{"compound": "CaCN2(01-12) [R-3m] on top of Cu2SnS3(010) [Cc]", "method": "r2SCAN+rVV10", "work of separation [J/m²]": 0.887, "shortest distance across [Å]": 2.28, "interface dipole [eV]": -2.32}
{"compound": "Fe3Tc in contact with a-Al2O3", "method": "r²SCAN", "remark": "a learned potential made the glass", "work function of the parted electrode [eV]": 4.18, "unrelaxed work of separation [J/m²]": 1.90}
{"compound": "TiN(100) [Fm-3m] on top of ZnSb2O6(100) [P4_2/mnm]", "method": "r2SCAN+rVV10", "shortest distance across [Å]": 1.70, "interface dipole [eV]": -3.41}
{"compound": "Nb2O5(100) [C2/c] on top of Sr3P2O8(0001) [R-3m]", "method": "r2SCAN+rVV10", "work of separation [J/m²]": 0.571, "shortest distance across [Å]": 2.67, "interface dipole [eV]": 0.710}